alpha-quartz silicon dioxide, [0001], [112̄0] shear strain component = +1.5% / r2SCAN (remark: doubtful) / harmonic mean of the directional hole effective masses 3.597 m_0
Ba₂PH [P4/nmm] / PBEsol / harmonic mean of the directional hole effective masses 0.379 m_0 / G_VRH 15.08 GPa / isotropic Young's modulus in the Voigt–Reuss–Hill (VRH) scheme 39.99 GPa / elastic stiffness coefficient c11 52.36 GPa / elastic stiffness coefficient c12 38.21 GPa
CeNF [R3̄m], [11̄00], [0001] shear strain component = +1.8% / PBEsol (remark: doubtful) / harmonic mean of the directional hole effective masses 1.458 m_0
4H-germanium carbide [P6₃mc], -3% strain applied along the [0001] axis / PBEsol / harmonic mean of the directional hole effective masses 0.391 m_0 / energy difference ΔE with respect to the unstrained lattice 15.82 meV per atom / uniaxial stress (+ tensile, − compressive) -14.16 GPa
CdPb2SnS4 [C2/m] / r2SCAN / harmonic mean of the directional hole effective masses 0.305 m_0 / G_VRH 26.34 GPa / isotropic Young's modulus in the Voigt–Reuss–Hill (VRH) scheme 68.96 GPa / Poisson's ratio (Voigt–Reuss–Hill average) 0.309 / polycrystalline P-wave velocity 3.815 km/s
C10H8I2N2Pt [C2/c], at 6 GPa / optB88-vdW (remark: doubtful) / harmonic mean of the directional hole effective masses 1.940 m_0
Ge₂Sb₄SeTe₇ [Pm] / r2SCAN+rVV10 (remark: doubtful: the gap is so narrow that the bands may be inverted) / harmonic mean of the directional hole effective masses 0.945 m_0
Ba₂Al₃FeO₈ [P3] / PBEsol (remark: doubtful) / harmonic mean of the directional hole effective masses 2.580 m_0
ZrCr₂MnO₈ [Cm] / HSE06 / harmonic mean of the directional hole effective masses 4.011 m_0 / maximum atom-resolved spin moment 2.626 μ_B
Ga₃AlBP₅ [R3m] / r2SCAN+SOC / harmonic mean of the directional hole effective masses 0.267 m_0
LiNbRhTl [F-43m] / BLYP / harmonic mean of the directional hole effective masses 0.304 m_0 / G_VRH 37.83 GPa / isotropic Young's modulus in the Voigt–Reuss–Hill (VRH) scheme 102.4 GPa / elastic stiffness coefficient c11 148.5 GPa / elastic stiffness coefficient c12 99.99 GPa
wolframite-type scandium tantalate, +1.2% strain applied along the [010] axis / SCAN (remark: doubtful) / harmonic mean of the directional hole effective masses 3.950 m_0
Ba₃RhC₃N₃ [P6₃/m], under 4 GPa pressure / r2SCAN / harmonic mean of the directional hole effective masses 1.190 m_0
TlPbI₃ (thallium lead iodide) [Cmcm], +2.4% isotropic strain within the (001) plane / PBEsol / harmonic mean of the directional hole effective masses 0.713 m_0 / energy difference ΔE with respect to the unstrained lattice 4.259 meV per atom / average of the two in-plane principal stresses (tension taken as positive) 0.692 GPa
Ga₂Te₅ (digallium pentatelluride) [I4/m], [001], [100] shear strain component = +3.38% / r2SCAN (remark: doubtful) / harmonic mean of the directional hole effective masses 0.473 m_0
C₃₀H₁₈ [P2₁/c], under 4 GPa pressure / r2SCAN+rVV10 / harmonic mean of the directional hole effective masses 0.889 m_0
C₁₄H₁₂N₂O₄ [P1̄], -1.6% isotropic strain within the (001) plane / r2SCAN+D3(BJ) (remark: doubtful: the cell may not be fully relaxed) / harmonic mean of the directional hole effective masses 3.639 m_0
Tl₄MnSnF₁₂ [R3̄m], -1% isotropic strain within the (0001) plane / r2SCAN / harmonic mean of the directional hole effective masses 2.126 m_0 / maximum atom-resolved spin moment 2.765 μ_B / energy difference ΔE with respect to the unstrained lattice 0.577 meV per atom / average of the two in-plane principal stresses (tension taken as positive) -0.321 GPa
Cs₂NiBrCl₅ [I4mm], (001) plane strained biaxially by +2.4%, remaining dimensions unchanged / PBEsol (remark: doubtful) / harmonic mean of the directional hole effective masses 1.675 m_0
Ti₃Si₅C₈ [P3m1] / PBEsol / harmonic mean of the directional hole effective masses 0.523 m_0
La2Y3LuO9 [P3m1] / r2SCAN (remark: doubtful) / harmonic mean of the directional hole effective masses 6.658 m_0
W₂MoTe₆ [P6̄m2] / rev-vdW-DF2 (remark: doubtful) / harmonic mean of the directional hole effective masses 0.563 m_0
ferroelectric orthorhombic hafnium dioxide, -1.5% strain applied along the [001] axis / HLE16 / harmonic mean of the directional hole effective masses 2.093 m_0
MgSn₅O₆ [P4mm], +1% isotropic strain within the (001) plane / rev-vdW-DF2 / harmonic mean of the directional hole effective masses 1.431 m_0 / energy difference ΔE with respect to the unstrained lattice 1.650 meV per atom / average of the two in-plane principal stresses (tension taken as positive) 1.603 GPa
InSeF [C2/m] / SCAN+rVV10 / harmonic mean of the directional hole effective masses 0.683 m_0
BiPTe₂S₄ [P1], under 2 GPa pressure / TASK (remark: doubtful: the cells may differ in a second way, such as a distortion that only some of them made, so their differences needn't come from the stated change) / harmonic mean of the directional hole effective masses 0.488 m_0
MoSeTe [Cm], (100) plane strained biaxially by -1.5%, remaining dimensions unchanged / r2SCAN+rVV10 (remark: doubtful) / harmonic mean of the directional hole effective masses 0.954 m_0
Ga₆AlP₆As [R3m] / PBEsol / harmonic mean of the directional hole effective masses 0.241 m_0
CsLiZrF₆ [P312] / r2SCAN / harmonic mean of the directional hole effective masses 2.394 m_0
Li₂KICl₂ [I4̄2m], at the lattice parameters of Li₂TlICl₂ / PBEsol (remark: doubtful) / harmonic mean of the directional hole effective masses 1.850 m_0
Mg₂CdSn₃O₆ [Cm], [100], [010] shear strain component = +4.5% / rev-vdW-DF2 (remark: doubtful) / harmonic mean of the directional hole effective masses 0.857 m_0
TiNBr (titanium nitride bromide) [R3̄m], -0.75% isotropic strain within the (0001) plane / r2SCAN+rVV10 / harmonic mean of the directional hole effective masses 0.997 m_0